Calculated properties

Crystal  Space group  Theory  Result
Hf-Zr-Zn compound Hf$_5$ZrZn$_4$  P4/mmm, No. 123  r2SCAN  number of 5d electrons per hafnium atom in filled states 3.4; Hf 5d-band center vs. E$_F$ (occupied states) -1.89 eV; number of 4d electrons per zirconium atom in filled states 3.2; Zr 4d-band center vs. E$_F$ (occupied states) -1.48 eV; number of 3d electrons per zinc atom in filled states 9.9; Zn 3d-band center vs. E$_F$ (occupied states) -7.46 eV
Y-Al-Bi compound Y$_{10}$Al$_3$Bi$_3$  P-62m, No. 189  r2SCAN  number of 4d electrons per yttrium atom in filled states 2.0; Y 4d-band center vs. E$_F$ (occupied states) -1.54 eV; number of 3p electrons per aluminum atom in filled states 2.6; Al 3p-band center vs. E$_F$ (occupied states) -1.29 eV; number of 6s electrons per bismuth atom in filled states 1.6; Bi 6s-band center vs. E$_F$ (occupied states) -11.48 eV